Calculated properties

crystal & symmetry & system & theory & remark & result \\
\hline
a free-standing (101) film of 6 cation layers cut from polar orthorhombic (Pca21) Hf0.5Zr0.5O2 & - & polar axis c, Hf and Zr in alternate planes, 1×2 cell, with 1 × (O²⁻ added on the positive face and O²⁻ taken off on the negative face) per 74 Å² cell & one-shot HSE06 on r2SCAN+rVV10 orbitals and geometries & this method missed its lab check; the k-mesh can miss a band edge & E_vac − E_VBM(bulk) at the positive polar surface 7.86 eV; bulk-referenced ionization potential of the negatively polarized surface 7.27 eV \\
HCOOH* → CHOH* + O* on Mo(110) precovered with 5.3 Cl/nm² & - & 1.12 nm² surface supercell & rev-vdW-DF2 & this method missed its lab check on clean surfaces' barriers; the layer rearranges into a higher form than its reference, and a lower one may exist; the barrier may be too high, as the path starts above the reactants' lowest state & activation energy from the adsorbed reactant 0.35 eV \\
interstitial H at the coincidence interface of tetragonal MoSi2(110) with Ti-terminated TiN(111) & - & most stable interstitial site, one solute atom per 0.71 nm², matched at 4:9 surface cells, rotated by 0.1°, TiN strained by 0.9% and 0.6% & r2SCAN & not checked against measurements; an idealized interface, with no sites tried inside the TiN & E_seg relative to a bulk MoSi2 interstitial site (negative = bound) -1.39 eV \\
CH3NHCHCH2 on Ru(0001) & - & - & rev-vdW-DF2 & this method missed its lab check on binding energies & adsorption free energy in the harmonic approximation at 200 °C and 10 Pa -0.71 eV; adsorption free energy in the harmonic approximation at 300 °C and 10 Pa -0.41 eV; adsorption free energy in the harmonic approximation at 400 °C and 10 Pa -0.12 eV \\
a-In–Ga–Zn–O with cation ratio In:Ga:Zn = 1:3:6 & - & O atom (bonded to 1 In and 3 Zn; 3.13 Å from the defect) at an O vacancy holding one H (charge -1; as H on metal; the missing O was bonded to 1 Ga and 3 Zn; nearest metals Ga at 1.8 Å, Zn at 1.9 Å, Zn at 2.2 Å, Zn at 2.6 Å and Zn at 3.3 Å) & HSE06 on r2SCAN geometries & such values missed their lab check; a learned potential made the glass; metals trap two of the electrons, and in HSE06 such forms are almost never as stable as charge +1 & ¹⁷O quadrupole coupling constant (C_Q) -2.35 MHz \\
bare Cu(111) & - & ordered monolayer of the thiol C8H18S (R-SH → RS* + ½ H2, R = octyl), 5.21 molecules per nm², 2 per cell & rev-vdW-DF2 & this kind of calculation missed its lab check; without the metal adatoms that real thiolates bind; such changes were mostly too negative & coating-induced work function change -1.40 eV \\
amorphous ternary oxide containing indium and zinc in a mole ratio of 2 to 1 & - & O atom (bonded to 2 In and 2 Zn at 1.95 to 2.21 Å), defect-free quenched configuration #1 & r2SCAN with semicore states & such values missed their lab check; a learned potential made the glass; the sign means little, as η is near 1 & ¹⁷O quadrupole coupling constant (C_Q) 1.33 MHz \\
Sn2ZnY & P4/nmm & at the r2SCAN equilibrium geometry & r2SCAN + Boltzmann transport with a constant relaxation time & this method missed its lab check on Hall coefficients for a constant mean free path & low-field ordinary Hall constant at 295 K for a field applied along the a direction (positive if hole-like) 0.657 ×10⁻¹⁰ m³/C; low-field ordinary Hall coeff. (295 K, B ∥ c, n-type negative) 0.968 ×10⁻¹⁰ m³/C; direction-averaged ordinary low-field Hall coefficient RH at 295 K (negative for electrons) 0.761 ×10⁻¹⁰ m³/C \\
acetylacetone (enol) adsorbed on bare α-Al2O3(0001) & - & adsorbed as the whole molecule, 0.73 per square nanometre & r2SCAN+rVV10 & at best metastable, as a reacted form is lower in r2SCAN+rVV10 & slab deformation energy 0.73 eV; deformation energy of the adsorbate 0.31 eV; adsorbate-surface interaction energy E_int at the adsorbed geometry -3.15 eV; nonlocal dispersion contribution to the adsorption energy -0.47 eV \\
Gd-substituted wurtzite AlN (8.33% cation-site substitution) & - & (0001) epitaxial film, 0% biaxial strain, alloy modeled by one Al44Gd4N48 SQS & r2SCAN+rVV10 & not checked against measurements & unit-cell dimension a 3.169 Å; cell length c 5.035 Å \\
low-density amorphous structure of InGaZnO4 at 5.53 grams per cubic centimetre & - & Ga atom (bonded to 5 O; 3.87 Å from the defect) at an O vacancy holding one H (charge +1; as H on metal; the missing O was bonded to 2 In and 1 Ga; nearest metals In at 2.0 Å, In at 2.2 Å, Ga at 2.9 Å, Ga at 3.1 Å and Zn at 3.2 Å) & LAK on r2SCAN geometries & such values missed their lab check; a learned potential made the glass & C_Q (e²qQ/h) of ⁷¹Ga 23.3 MHz \\
elementary step SiClI2* + * → SiClI* + I* on NiSi2(111) with Si termination & - & - & rev-vdW-DF2 & - & Si–I distance in the transition state, breaking bond 3.28 Å; ν‡ (magnitude of the imaginary frequency, fixed slab) 48 1/cm; net QTAIM charge on the adsorbate in the transition state -0.42 e; ΔZPE‡ (forward) -0.02 eV \\
otherwise H-covered Si(110) & - & band of the Ge-H stretch of GeH bonded to Ge and two Si (one mode per cell) at the reacting site after the step Si2H6(g) → Si2H5* + H* (at two bonded surface atoms (bare Ge and bare Ge)), 1.3 nm² cell & PBEsol & the product may have lower forms & bond length averaged over the stretching bonds 1.550 Å \\
gas-phase reaction Zr(NEtMe)(OMe)3 → Zr(OMe)3 + NEtMe & - & - & ωB97M-V//PBE0-D3(BJ) & not checked against measurements & bond strength as the dissociation enthalpy at T = 298 K 353.8 kJ/mol; ΔG_rxn at 298 K and 1 bar 293 kJ/mol; ΔG_rxn at 500 K and 1 bar 250 kJ/mol; ΔG_rxn at 700 K and 1 bar 207 kJ/mol \\
isolated neutral Zr–Sb atom pair & - & most stable electronic state found, plus sign indicates excess positive charge on the Sb side & scalar-relativistic r2SCAN & - & dipole moment function μ(R) at R = 0.8 Å -4.40 D; dipole moment function μ(R) at R = 0.9 Å -4.77 D; dipole moment function μ(R) at R = 1 Å -5.00 D; dipole moment function μ(R) at R = 1.1 Å -4.84 D; dipole moment function μ(R) at R = 1.2 Å -3.55 D; dipole moment function μ(R) at R = 1.3 Å -1.69 D \\
a-Si3N4 with an areal density of 4.3 per nm² for NH2 and 4.3 per nm² for NH & - & reaction [C4H10N]H* + Hf(NMe2)4 → [C4H10N]Hf(NMe2)3* + HNMe2 (Hf(NMe2)4 = tetrakis(dimethylamido)hafnium) at a full inhibitor layer of butylamine (bound by BuNH2 → C4H11N*; 1.7 per nm²), less one molecule per cell,, at a gas pressure of 10 Pa, in a 1.16 nm² simulation cell & transition-state theory on r2SCAN+rVV10 & not checked against measurements; its edge-sharing tetrahedra may be unusually reactive; one patch of a glass that a learned potential made; the slab has a lower form; with estimated vibrations & base-10 logarithm of the per-site net rate in s⁻¹ at 150 °C, assuming no competing reactions 0.1; base-10 logarithm of the per-site net rate in s⁻¹ at 250 °C, assuming no competing reactions -0.6; base-10 logarithm of the per-site net rate in s⁻¹ at 350 °C, assuming no competing reactions -1.5 \\